First-principles data

| formula | space group | system | theory | calculated bandgap [eV] |
|---|---|---|---|---|
| tungsten titanium molybdenum selenide (W2TiMoSe8) | No. 25 | +2% (010) biaxial strain | r2SCAN+rVV10 | 0.0 |